{"compound": "ZrO2", "space_group": "P42/nmc", "system": "Rh substituting for Zr, 1 in 16", "method": "DFT (PBEsol)", "total magnetization of the cell [μ_B]": 1, "highest spin magnetic moment among all atomic sites [μ_B]": 0.561}
{"compound": "Ag2MnGeS4", "space_group": "I-4", "system": "neutral Cu interstitial, 32-atom cell", "method": "DFT (r2SCAN)", "remark": "doubtful", "total magnetization of the cell [μ_B]": 0.333, "highest spin magnetic moment among all atomic sites [μ_B]": 4.259}
{"compound": "VMo2B2 (vanadium molybdenum boride)", "space_group": "#127", "system": "(1 0 1) slab, 8.2 Å film", "method": "DFT (r2SCAN)", "vacuum work function [eV]": 3.90}
{"compound": "TiVO4 (titanium vanadium oxide)", "system": "(110)-oriented slab, about 14 Å thick ({112} on the underlying tetragonal axes)", "method": "DFT (PBEsol)", "calculated bandgap [eV]": 0.00}
{"compound": "ordered Al0.5In1.5Se5", "space_group": "#1", "method": "DFT (LDA)", "remark": "doubtful: it includes the strain energy of another functional's geometry", "excess enthalpy over a mechanical mixture of Cc In2Se5 and Cc Al2Se5 [meV per atom]": 6.301}
{"compound": "Pt7SbS8", "space_group": "#1", "system": "far pair", "method": "DFT (r2SCAN)", "shortest Sb···Sb pair distance d_min [Å]": 3.414}
{"compound": "SrFeRhAs2 (strontium iron rhodium arsenide)", "space_group": "#119", "system": "(1 0 0) slab, 7.9 Å film", "method": "DFT (LDA)", "net magnetization [Bohr magnetons per atom]": 0.26}
{"compound": "Si13C", "space_group": "#44", "system": "neutral Si monovacancy (site 3 of 7), 28-atom cell, C-rich", "method": "DFT (PBEsol)", "remark": "doubtful", "formation energy E_f [eV]": 3.69}
{"compound": "CuSn4", "space_group": "P4/nbm", "system": "(100) surface, 9.4 Å film", "method": "HSEsol+SOC", "remark": "doubtful: it includes the strain energy of another functional's geometry", "surface energy σ [J m-2]": 0.67}
{"compound": "Ag-Zn compound Ag4Zn5", "space_group": "#139", "system": "(1 0 0) slab, 4.1 Å film", "method": "DFT (LDA)", "vacuum work function [eV]": 3.67}
{"compound": "Mn-Fe-Co-Ni compound MnFe2Co3Ni4", "space_group": "#25", "method": "DFT (PBEsol)", "remark": "doubtful", "mean bond length at the Co site for 12-fold coordination [Å]": 2.455}
{"compound": "Mn-Au-Ga compound MnAu2Ga", "space_group": "#225", "system": "Ge substitutional on Ga, 1 in 8", "method": "DFT (PBEsol)", "N(E) within ~0.4 eV of EF [states/eV per atom]": 0.403, "spin polarization near the Fermi level [%]": -19.10, "highest spin magnetic moment among all atomic sites [μ_B]": 3.868}